r²SCAN-D4//ωB97X-D3(BJ) gives the gas-phase dissociative ionization e⁻ + MgClI → MgI⁺ + Cl + 2 e⁻ (remark: not checked against measurements) a thermochemical threshold energy at 0 K of 12.18 eV.

r²SCAN-D4//ωB97X-D3(BJ) gives electron-impact ion-pair formation from gas-phase BCl₃(AsH₃) producing BCl₃⁻ and AsH₃⁺ (remark: not checked against measurements) a thermochemical threshold energy at 0 K of 9.00 eV.